{"formula": "α-cristobalite SiO2(101) surface with 4.9 single silanol groups per nm²", "case": "band of the bend of OH bonded to Si (mixed with the Si-O stretch of OH bonded to Si; motion of the slab's own bonds; 5 modes per cell) at the reacting site after the step O-MoOCl3* + NH3 → O-MoOCl2(NH2)* + HCl (earlier: MoOCl4 binds at O-H and loses Cl as HCl), simulation cell of 1.6 nm²", "xc": "PBEsol", "remark": "not checked against measurements; the product may have lower forms", "per-cell infrared absorption intensity for light polarized normal to the surface [km/mol]": 560}